Computed values

crystal  case  functional  remark  isotropic ²⁷Al HFCC [MHz]  axial part b of the aluminum-27 hyperfine interaction (A∥ = A_iso + 2b) [MHz]
aluminum nitride (AlN)  vacancy–Hf complex (V_Al–Hf_Al), charge +1, spin 3/2, about Cs symmetry, nucleus: Al with 4 N at 1.87 to 1.88 Å, 1.87 Å from the atom with the most spin, mean of 2 alike  r²SCAN on HSE06 geometries  the ground state is unsure; the isotropic part lacks core polarization  -9.83  0.31